Calculated properties

At the rVV10 level, HfS2SeTe3Zr2 (Cm) shows a mean Zr–neighbor distance (6 nearest neighbors) of 2.768 Å.

According to SCAN+rVV10, the point defect Te_Se (next to 2 Pd and 1 Sn) in PdSe4Sn (C2/m) (site fraction 1/24) has a substitutional energy of 0.16 eV.

According to spline MEAM (force field), the (10-11) surface of Ti (P6/mmm) (6.8 Å film) has a surface energy per unit area of 1.61 J/m^2. When Ti (phase not stated) is measured, the mean surface energy is 1.7 J/m² (high temperature, printed temperature unit doubtful).

According to DFT (PBEsol), the point defect Fe_Si in SiTa2 (I4/mcm) (site fraction 1/8) has a DOS near EF (about ±0.4 eV) of 0.588 states/eV per atom.

According to DFT (PBEsol), the (001) surface of HfNb2Sb (Cmcm) (3.6 Å film) has a computed E_gap of 0.00 eV.

According to DFT (LDA), As substituting for S in CuAu-ordered CuInS2 (P-4m2) (1 in 16) (remark: doubtful: it includes the strain energy of another functional's geometry) has a substitutional energy of 1.59 eV.

According to mBEEF, the (11-20) surface of ScCrAs2 (R-3m) (7.5 Å film) has a magnetic moment of 0.82 μB/atom.

According to BLYP, Pd3Se (Cmcm) has a DOS near EF (about ±0.2 eV) of 0.385 states/eV per atom.

At the DFT (PBEsol) level, the (100) surface of AlIn2Zr (I4/mmm) (thickness t = 8.2 Å) (remark: doubtful) shows a DOS near EF (about ±0.2 eV) of 0.741 states/eV per atom.

At the hybrid DFT (HSE06) level, Ag2GeMgO4 (I-4) shows a computed E_gap of 1.87 eV.

According to DFT (PBEsol), the point defect Na_Hf in ordered Hf0.5Ti0.5Al (P4/mmm) (site fraction 1/8) has a substitutional energy of 2.10 eV.

According to hybrid DFT (HSE06), the (110) surface of CoCrV4 (P4/mmm) (thickness t = 8.2 Å) has a DOS near EF (about ±0.2 eV) of 0.716 states/eV per atom.

At the DFT (r2SCAN) level, the (010) surface of Ba3MoO6 (C2/m) (thickness t = 9.1 Å) (remark: doubtful: the cells may differ in a second way, such as a distortion that only some of them made, so their differences needn't come from the stated change) shows an electron affinity (EA) of 2.85 eV.

According to rev-vdW-DF2, ordered Bi3Te1.5S2.5 (Cm) has a formation energy of -0.29 eV/atom.

According to r2SCAN+rVV10, the point defect Cu_Pd in MnO4Pd (P21/c) (site fraction 1/6) (remark: doubtful: the moment doesn't fit the electron count, so bands are partly filled on this k-mesh) has a total magnetization of the cell of 2.796 Bohr magnetons and a maximum atom-resolved spin moment of 2.486 Bohr magnetons.

At the DFT (LDA) level, GePdTi (P63mc) shows a DOS near EF (about ±0.2 eV) of 0.395 states/eV per atom.

According to hybrid DFT (HSE06), the (100) surface of CuPt2Zn (I4/mmm) (thickness t = 7.9 Å) (remark: doubtful: it includes the strain energy of another functional's geometry) has a surface energy per unit area of 1.76 J/m^2.

According to r2SCAN+rVV10, CaPb (P4/mmm) (remark: doubtful: it includes the strain energy of another functional's geometry) has a formation energy of -0.62 eV/atom. Experimentally, CaPb (P4/mmm) has a formation enthalpy of -28.6 kcal/mol (298 K).

At the DFT (PBEsol) level, InSTi2 (R3m) shows an elastic stiffness coefficient c13 of 81.06 GPa, an elastic stiffness coefficient c33 of 186.3 GPa, an elastic stiffness coefficient c44 of 82.16 GPa, a polycrystalline Poisson's ratio ν (Hill average) of 0.257, a polycrystalline P-wave velocity of 5.806 km/s and a polycrystalline transverse sound velocity of 3.321 km/s.

At the PET-OMat-S (machine-learned potential) level, TaRh2 (Cmmm) shows a formation energy of -0.59 eV/atom.

According to r2SCAN+SOC, the (100) surface of SrAuCuSi2 (I-4m2) (4.2 Å film) has a surface energy per unit area of 1.00 J/m^2.

At the HSE03+SOC level, the (001) surface of INbSe (F-43m) (thickness t = 10.7 Å) (remark: doubtful: this k-mesh is coarse for a metal) shows an ionization potential of 5.16 eV.

At the DFT (r2SCAN) level, InRu2Zn11 (C2) (distant pair) shows a shortest In–In distance of 4.508 Å.

At the MACE-MPA-0 (machine-learned potential) level, Co2MoPt (I-4m2) shows an elastic stiffness coefficient c44 of 133.7 GPa, a polycrystalline Poisson's ratio ν (Hill average) of 0.304, a polycrystalline P-wave velocity of 5.640 km/s, a polycrystalline transverse sound velocity of 2.994 km/s and a Debye temperature ΘD from the average sound velocity of 422.7 K.

According to r2SCAN+D3(BJ), a sheet of Hf3VTe8 (R-3m) (1 layer) (remark: doubtful) has a formation energy of -0.73 eV/atom.

According to DFT (r2SCAN), Ge substituting for Pb in Th5Pb3 (P63/mcm) (1 in 12) has a substitutional energy of -0.47 eV.

According to OFR2, the neutral point defect v_V in C3Ta5V (P3m1) (supercell of 36 atoms) has a DOS near EF (about ±0.4 eV) of 0.384 states/eV per atom.

According to rev-vdW-DF2, the (010) surface of ordered Cd0.5Hg0.5Se (Cm) (thickness t = 6.5 Å) (remark: doubtful: it includes the strain energy of another functional's geometry) has a surface energy per unit area of 0.36 J/m^2.

At the hybrid DFT (HSE06) level, the neutral point defect V_Br (23-fold site) in Br2H12Sr7 (P-6) (supercell of 63 atoms) shows an average displacement of first-nearest-neighbor atoms away from the defect site of -0.018 Å and a maximum displacement of a host atom from its unrelaxed position of 0.044 Å.

At the DFT (r2SCAN) level, Al2ScSi2 (P-3m1) shows a formation energy of -0.33 eV/atom.

According to DFT (r2SCAN), the (11-20) surface of BaP2Pd2Sr (P-3m1) (thickness t = 6.2 Å) has an avg. NN distance rNN of 2.623 Å, a slab thickness between the outermost nuclei of 4.480 Å and a shortest nearest-neighbor distance of 2.309 Å.

According to r2SCAN+SOC, the (100) surface of GeHfTa (P4/nmm) (thickness t = 9.5 Å) (remark: doubtful: it includes the strain energy of another functional's geometry) has a surface energy per unit area of 2.46 J/m^2.